Computed values

zinc-blende AlN by PBEsol -> Voigt-Reuss-Hill Poisson ratio ν_VRH 0.251, hardness (Vickers, empirical estimate) 18.14 GPa, polycrystalline longitudinal elastic wave velocity vl 10.54 km s⁻¹, transverse wave speed cT in a polycrystalline solid 6.082 km s⁻¹, Debye temperature (elastic) 918.8 K [expt.: AlN (P63mc): Poisson's ratio = 0.25 (ceramic, 298 K); AlN (hexagonal, P63mc): Debye temperature = 950 K (from elastic constants, from polycrystalline elastic constants); AlN (wurtzite, P63mc): Knoop hardness = 1200 kgf/mm² (300 K), longitudinal speed of sound = 10127 m/s, transverse speed of sound = 6333 m/s]
IrSn2 (Fm-3m) by PBEsol -> Voigt-Reuss-Hill Poisson ratio ν_VRH 0.368, polycrystalline longitudinal elastic wave velocity vl 4.002 km s⁻¹, transverse wave speed cT in a polycrystalline solid 1.830 km s⁻¹, Debye temperature (elastic) 221.5 K